DFT results

Within DFT (r2SCAN), Li4AgCu (Amm2, no. 38) (remark: doubtful: the cell and its end members may not have kept one structure) is found to have an energy relative to the composition-weighted average of Ag5Cu and Li5Cu in their Amm2 forms of -88.65 meV per atom.